Computed values

Compound & System & Theory & Remark & Result \\
\hline
a-HfO2 slab with 6.7 surface OH per nm² & reaction GaCl3 → GaCl2* + Cl* at a full inhibitor layer of aniline (bound by aniline + OH* → C6H6N* + H2O; 4.2 per nm²), less one molecule per cell,, 1.19 nm² supercell & ωB97M-V//r2SCAN+rVV10 & not checked against measurements; one patch of a glass that a learned potential made & transition-state level, with the zero of energy at the separated reactants -0.92 eV; barrier height measured from the adsorbed state 0.25 eV; ETS(inhibited) − ETS(uninhibited), each at its best site 0.80 eV \\
clean Ru(0001) & reaction Ru(tmm)(CO)3 → Ru(tmm)(CO)2* + CO* (Ru(tmm)(CO)3 = tricarbonyl(trimethylenemethane)ruthenium) at a full inhibitor layer of 1,2-ethanedithiol (bound by ethanedithiol → C2H5S2* + ½ H2; 3.2 per nm²), less one molecule per cell,, 1.57 nm² supercell & r2SCAN+rVV10 & not checked against measurements; an unconfirmed saddle; other bonds change too & transition-state level, with the zero of energy at the separated reactants -1.66 eV; barrier height measured from the adsorbed state 1.34 eV; ETS(inhibited) − ETS(uninhibited), each at its best site 2.28 eV \\
clean W(110) & reaction SiH(NMe2)3 → Si(NMe2)3* + H* (SiH(NMe2)3 = tris(dimethylamino)silane) at a full inhibitor layer of butanethiol (bound by BuSH → C4H9S* + ½ H2; 6.1 per nm²), 1.48 nm² supercell & r2SCAN+rVV10 & not checked against measurements; from a constrained structure, not a true saddle; the inhibitors move aside, over an unknown barrier & transition-state level, with the zero of energy at the separated reactants 7.18 eV; barrier height measured from the adsorbed state 7.63 eV \\
clean Cu(111) & reaction [C6H6N]* + Hf(MeCp)2Me(OMe) → Me* + [C6H6N]Hf(MeCp)2(OMe) (Hf(MeCp)2Me(OMe) = methoxo(methyl)bis(methylcyclopentadienyl)hafnium) at a full inhibitor layer of aniline (bound by aniline → C6H6N* + ½ H2; 5.4 per nm²), less one molecule per cell,, 1.48 nm² supercell & r2SCAN+rVV10 & not checked against measurements; a surface atom is drawn up, over an unknown barrier; from a constrained structure, not a true saddle; the top may be a constrained point on the way into the layer & transition-state level, with the zero of energy at the separated reactants 1.81 eV \\
bare TiN(100) surface & reaction MoO2Cl2 → MoO2Cl2* (between the inhibitors) at a full inhibitor layer of 2,2,6,6-tetramethyl-3,5-heptanedione (enol) (bound by Hthd → C11H19O2* + ½ H2; 1.7 per nm²), 1.78 nm² supercell & optB88-vdW//r2SCAN+rVV10 & not checked against measurements; its electronic state is in doubt; the top may be a constrained point on the way into the layer & transition-state level, with the zero of energy at the separated reactants -1.14 eV \\
amorphous SiO2 with 4.1 OH per nm² & reaction O-H* + MoCl5 → O-MoCl4* + HCl at a full inhibitor layer of benzoic acid (bound by PhCOOH + OH* → C7H5O2* + H2O; 3.4 per nm²), 1.45 nm² cell & HSE06-D3(BJ)//r2SCAN+rVV10 & not checked against measurements; a higher saddle may lie on the way; one patch of a glass that a learned potential made; the slab has a lower form & transition-state level, with the zero of energy at the separated reactants 2.45 eV; barrier height measured from the adsorbed state 3.29 eV; ETS(inhibited) − ETS(uninhibited), each at its best site 2.96 eV \\
bare Co(0001) & reaction Ru(tmm)(CO)3 → Ru(tmm)(CO)2* + CO* (Ru(tmm)(CO)3 = tricarbonyl(trimethylenemethane)ruthenium) at a full inhibitor layer of butanal (bound by butanal → C4H7O* + ½ H2; 6.1 per nm²), less one molecule per cell,, 1.47 nm² cell & rev-vdW-DF2//r2SCAN+rVV10 & not checked against measurements; from a constrained structure, not a true saddle; the inhibitors move aside, over an unknown barrier; the reference layer relaxed to a lower form; the top may be a constrained point on the way into the layer & transition-state level, with the zero of energy at the separated reactants 2.41 eV; ETS(inhibited) − ETS(uninhibited), each at its best site 4.82 eV \\